Task: estimate the DFT-r2SCAN result for Cu2 Ga1 S1 Se2 in Cc.
Answer: plasma frequency 2.65 eV, rms Fermi velocity 3.27 ×10⁵ m/s, resistivity times mean free path 24.9 ×10⁻¹⁶ Ω m², lowest plasma frequency 2.34 eV, highest plasma frequency 2.96 eV and resistivity times mean free path along best axis 19.2 ×10⁻¹⁶ Ω m²